First-principles data

- amorphous SiO2 with 4.1 OH per nm², reaction O-[C3H9Si]* + WCl5 → O-WCl4* + [C3H9Si]Cl at a full inhibitor layer of (dimethylamino)trimethylsilane (bound by SiMe3(NMe2) + H* → SiC3H9* + C2H7N; 2.8 per nm²), less one molecule per cell,, 1.45 nm² cell, gas at 10 Pa: transition-state theory on HSE06-D3(BJ)//r²SCAN+rVV10 (remark: not checked against measurements; an unconfirmed saddle; one patch of a glass that a learned potential made; the slab has a lower form; with estimated vibrations) lg(k/s⁻¹) for the reaction starting from the adsorbed state, 400 °C -0.7